First-principles data

Within optB88-vdW//rev-vdW-DF2, the reaction TiF4* + SiH3* → TiF3* + SiH3F* on Si/Ti-terminated Ti5Si3(0001) (remark: the same calculation in rev-vdW-DF2 missed its lab check; the program warned about an electronic state; only an estimate, as no saddle converged) is found to have a reaction barrier referenced to the separately adsorbed reactants of 0.90 eV.

The etch step (*N)2(*NH)SiH + HCl(g) → (*N)2(*NH)SiCl + H2(g) (HCl replacing H) on β-Si3N4(0001) with 6.0 NH2 and 6.0 NH per nm² (1.50 nm² cell) was studied in HSE06-D3(BJ)//r²SCAN+rVV10 with a CCSD(T) cluster correction (remark: not checked against measurements), where its ΔE (separated reactants → separated products) equals -0.99 eV, its energy of reaction from infinitely separated reactants to surface-bound products prior to desorption equals -1.06 eV and its energy required to desorb the volatile reaction product equals 0.07 eV.

NH2 on GaN(0001) whose topmost Ga atoms carry H at 75% occupancy (coverage 0.95 per nm², reacted: NH3 (with H from the surface, on Ga)) was studied in HSE06-D3//r²SCAN+rVV10 (remark: not checked against measurements; the slab has an unscreened polarization field; other products may be lower), where its adsorption energy with surface reaction, referenced to the gas-phase molecule (exothermic negative) equals -3.26 eV.

The etch step (*Ge)GeCl3 + H(g) → *Ge• + GeHCl3(g) (H• breaking the last Ge-Ge back bond) on Ge(111), with one H on each top Ge atom (1.25 nm² cell) was studied in HSE06-D3(BJ)//r²SCAN+rVV10 (remark: this method missed its lab check on barriers; its electronic state is in doubt; semilocal DFT tends to lower or remove radicals' barriers), where its activation energy E_a, referenced to the adsorbed state equals 0.41 eV, its apparent activation barrier relative to the separated reactants equals 0.40 eV, its reverse activation energy from an intermediate equals 0.99 eV and its overall activation energy with desorption included, taken as the largest climb from any state to a later one equals 0.48 eV.

The step running along [01-1] that results from misorientation towards (111) on the (211) surface of tungsten (Im-3m) (vicinal model: unreconstructed (433), single-height steps, terrace width = 6.4 Å) was studied in GGA-PBEsol (remark: the same calculation in r2SCAN+rVV10 missed its lab check; not converged with the slab's thickness or the k-mesh; depends on the convention for the terraces' area, here their perpendicular projection), where its step energy per repeat unit along the edge equals 379 meV and its step energy per unit length equals 84.8 meV/Å.

Within RPBE, Pt at the coincidence interface of Ru(0001) with β-Si3N4(0001) (one solute atom per 1.58 nm², matched at 25:3 surface cells, rotated by 30°, Si3N4 strained by 2.6% and 2.6%) (remark: the same calculation in r2SCAN missed its lab check; an idealized interface, with no sites tried inside the Si3N4; the fracture surfaces are metastable; includes a transfer of charge that parted faces wouldn't have) is found to have a free-surface minus interface segregation energy per solute atom (Rice-Wang, negative = embrittling), with the solute on the Si3N4 fracture surface of 1.44 eV.

OH* dissociation to H* and O* on the Ir(100) surface was studied in RPBE//rev-vdW-DF2 (remark: not checked against measurements), where its Δ_rE for separately adsorbed species equals 0.07 eV.

An O atom (bonded to 4 Ga at 1.88 to 2.28 Å) in amorphous ternary oxide containing indium and gallium in a mole ratio of 3 to 1 (quenched structure 6, no defects) was studied in r²SCAN (remark: such values missed their lab check; a learned potential made the glass), where its ¹⁷O quadrupolar coupling constant C_Q equals 1.29 MHz and its η_Q equals 0.89.

Within HSE, the (Mg_Hf–Ti_Hf) defect complex in ordered Hf0.5Zr0.5O2 (Pc) (polar orthorhombic phase, Hf and Zr in alternate (001) planes, charge -1, spin 1/2, about C1 symmetry, nucleus: Hf with 7 O at 2.02 to 2.28 Å, 2.28 Å from the atom with the most spin) (remark: this charge is never the stable one) is found to have a spin density integrated over the atom's Voronoi cell of -0.011 electrons, a PAW-sphere p spin population of the atom of -0.001 electrons and a d-orbital spin population in the atom's PAW sphere of -0.010 electrons.

Within r²SCAN, interstitial C near the interface of SiO2 on 4H-SiC(1-100) (1.0 Å into the amorphous SiO2 from interface 1, bonded to 1 C + 1 O at charge +2, bonded to 1 O at charge -2) (remark: one site in one model; includes a wider rearrangement of the stack; its rebonding leaves an atom further out short of a bond; the same calculation in HSE06 missed its lab check) is found to have a (+1/0) charge transition level above the VBM of 4H-SiC of 1.15 eV and a (0/-1) charge transition level above the VBM of 4H-SiC of 2.33 eV.

Within HSE06 ΔSCF on r²SCAN+rVV10 geometries, a surface N atom (bonded to 3 Al, and to Zn of the adsorbate; level with the adsorbate-free surface's top heavy atom) beside the adsorbed product of the step ZnEt2 → ZnEt* + Et* on pristine AlN (10-10) facet (adsorbate coverage of 1.08 per nm²) (remark: its lab check passed, but had no case like this; the product may have lower forms) is found to have an E_B(N 1s) (adsorbate-free surface E_vac = 0, calibrated to one experimental line) of 401.15 eV and an E_B(N 1s) − E_B(substrate N 1s) of 0.03 eV.

The reaction PHC(CH3)3* → PH* + H* + CH2C(CH3)2(g) (β-hydride elimination; the group's β H atom goes to a surface Ge atom that is two bonds from its site) at the two atoms of one dimer (Ge-PHC(CH3)3 and Ge-H) on otherwise clean silicon (001)-(2×1) surface whose top atomic layer is germanium (2.36 nm² surface cell) was studied in rev-vdW-DF2//r²SCAN+rVV10 (remark: not checked against measurements), where its reaction energy to the separated products equals 1.45 eV, its E_rxn, adsorbed final state, no desorption equals 1.04 eV and its energy needed to release the adsorbed product into the gas phase equals 0.41 eV.